Simulation summary

According to DFT-r2SCAN, a neutral hydrogen interstitial defect in AlPd6Y (P4/mmm, #123) (32-atom cell) has a largest atomic shift in the host crystal of 0.038 Å. At the DFT-r2SCAN level, a neutral native bismuth interstitial in Bi8Pd3Pt (R-3, #148) (24-atom cell) (remark: doubtful: the cells may differ in a second way, such as a distortion that only some of them made, so their differences needn't come from the stated change) shows a largest atomic shift in the host crystal of 2.356 Å. According to DFT-r2SCAN, a neutral native arsenic interstitial in As2GaIn5P4 (P3m1, #156) (36-atom cell) has a largest atomic shift in the host crystal of 1.357 Å. At the DFT-r2SCAN level, a neutral Pd interstitial in YPd2Sn (P63/mmc) (32-atom cell) shows a largest atomic shift in the host crystal of 0.391 Å. At the DFT-r2SCAN level, a neutral native oxygen interstitial in AuMgO6Se2 (P-1, #2) (30-atom cell) shows a largest atomic shift in the host crystal of 0.612 Å. According to DFT-r2SCAN, a neutral lithium interstitial defect in ordered Sn0.1Si0.4Ge0.5 (R3m, #160) (30-atom cell) has a largest atomic shift in the host crystal of 0.109 Å. According to DFT-PBEsol, a neutral native yttrium interstitial in AgS2Y (Pnma, #62) (32-atom cell) has a largest atomic shift in the host crystal of 1.964 Å. According to DFT-r2SCAN, a neutral O interstitial in Sr2ScRuO6 (C2/m) (30-atom cell) (remark: not the ground state) has a largest atomic shift in the host crystal of 0.748 Å. At the DFT-r2SCAN level, a neutral native nitrogen interstitial in CaHf3N4 (P6_3/mmc, #194) (48-atom cell) shows a largest atomic shift in the host crystal of 0.773 Å. According to DFT-r2SCAN, a neutral native silicon interstitial in BaPd6Si4 (P-6m2, #187) (33-atom cell) has a largest atomic shift in the host crystal of 1.284 Å. According to DFT-r2SCAN, a neutral H interstitial in BaCa4Zn (P4/mmm) (24-atom cell) has a largest atomic shift in the host crystal of 0.087 Å. According to DFT-r2SCAN, a neutral native palladium interstitial in Pd6S (P-31c, #163) (42-atom cell) has a largest atomic shift in the host crystal of 0.408 Å. At the DFT-r2SCAN level, a neutral sulfur interstitial defect in GaInO4Zn (R3m, #160) (28-atom cell) shows a largest atomic shift in the host crystal of 1.334 Å. According to DFT-r2SCAN, a neutral native silver interstitial in AgCaSi2Zn (I-4m2, #119) (25-atom cell) has a largest atomic shift in the host crystal of 0.498 Å. At the DFT-r2SCAN level, a neutral H interstitial in MnZn2O3 (Cc) (36-atom cell) shows a largest atomic shift in the host crystal of 0.361 Å. At the DFT-r2SCAN level, a neutral Cu interstitial in MgIn2Se4 (P-42m) (28-atom cell) shows a largest atomic shift in the host crystal of 0.068 Å. According to DFT-r2SCAN, a neutral native gallium interstitial in Ba2Ga4In3Sn (P-4m2, #115) (30-atom cell) has a largest atomic shift in the host crystal of 1.131 Å. According to DFT-HSE06, a neutral oxygen interstitial defect in Cd6SeTe5 (P1, #1) (24-atom cell) has a largest atomic shift in the host crystal of 0.479 Å. At the DFT-r2SCAN level, a neutral P interstitial in Ga8P5Sb3 (R3) (32-atom cell) shows a largest atomic shift in the host crystal of 1.194 Å. At the DFT-r2SCAN level, a neutral hydrogen interstitial defect in InNTi2 (R3m, #160) (28-atom cell) shows a largest atomic shift in the host crystal of 0.068 Å. At the DFT-r2SCAN level, a neutral nitrogen interstitial defect in TaW2 (I4/mmm, #139) (27-atom cell) shows a largest atomic shift in the host crystal of 0.281 Å. At the DFT-r2SCAN level, a neutral Sb interstitial in half-Heusler MgCuSb (F-43m) (24-atom cell) (remark: doubtful: a label or description may not fit the structure that was computed) shows a largest atomic shift in the host crystal of 3.185 Å. At the DFT-r2SCAN level, a neutral hydrogen interstitial defect in Ca6S5 (C2/m, #12) (33-atom cell) shows a largest atomic shift in the host crystal of 0.071 Å. At the DFT-r2SCAN level, a neutral H interstitial in Sr2Pd6BSi (C2/m) (30-atom cell) shows a largest atomic shift in the host crystal of 0.050 Å.